DFT results

compound; symmetry; functional; remark; result
Ga₂AlSbAs₂; C2; MACE-MPA-0 (machine-learned potential); -; "polycrystalline shear modulus in the Voigt-Reuss-Hill approximation 29.25 GPa; E_Hill 75.07 GPa; maximum phonon frequency at Γ (simulation cell) 321.9 1/cm"
NaCd2Ga; F-43m; MACE-MPA-0 (machine-learned potential); -; "polycrystalline shear modulus in the Voigt-Reuss-Hill approximation 7.62 GPa; E_Hill 21.05 GPa; maximum phonon frequency at Γ (simulation cell) 164.6 1/cm; ν (Hill average) 0.381"
ZnSiN₂; R3m; PET-OMAD-S (machine-learned potential); -; "polycrystalline shear modulus in the Voigt-Reuss-Hill approximation 91.38 GPa; E_Hill 234.8 GPa; elastic stiffness c11 326.0 GPa; elastic stiffness c12 114.3 GPa; elastic stiffness c13 97.73 GPa; elastic stiffness c33 363.1 GPa"
ordered In₁.₅Al₀.₅O₃; R3; MACE-MPA-0 (machine-learned potential); -; "polycrystalline shear modulus in the Voigt-Reuss-Hill approximation 75.54 GPa; E_Hill 196.6 GPa; elastic stiffness c11 295.7 GPa; elastic stiffness c12 138.8 GPa; elastic stiffness c13 100.5 GPa; elastic stiffness c33 234.3 GPa"
Ga₄Al₂P₃Sb₂As; Cm; MACE-MPA-0 (machine-learned potential); -; "polycrystalline shear modulus in the Voigt-Reuss-Hill approximation 35.41 GPa; E_Hill 90.88 GPa; maximum phonon frequency at Γ (simulation cell) 393.9 1/cm; mixing enthalpy with respect to Cm Ga₄Al₂P₃As₃ and Cm Ga₄Al₂P₃Sb₃ 0.973 meV/atom; ν (Hill average) 0.283; Vickers hardness HV from an empirical formula 5.346 GPa"
ordered Sn₀.₈₇₅Ge₀.₁₂₅; P4̄3m; GFN1-xTB (tight binding); -; "polycrystalline shear modulus in the Voigt-Reuss-Hill approximation 16.56 GPa; E_Hill 45.54 GPa; ΔH_mix from the Fd3̄m end members Sn and Ge -123.5 meV/atom; ν (Hill average) 0.375; Vickers hardness HV from an empirical formula 2.501 GPa; longitudinal acoustic velocity (polycrystalline average) 3.794 km s⁻¹"
Mn₂Nb₂O₇; C2/m; MACE-MPA-0 (machine-learned potential); not the ground state; "polycrystalline shear modulus in the Voigt-Reuss-Hill approximation 25.94 GPa; E_Hill 70.66 GPa; maximum phonon frequency at Γ (simulation cell) 760.7 1/cm; ν (Hill average) 0.362; longitudinal acoustic velocity (polycrystalline average) 5.373 km s⁻¹; isotropic aggregate VS 2.501 km s⁻¹"
SnSi; Imm2; GFN1-xTB (tight binding); -; "polycrystalline shear modulus in the Voigt-Reuss-Hill approximation 18.59 GPa; E_Hill 50.72 GPa; ΔH_mix from the I4/mmm end members Si and Sn 95.81 meV/atom"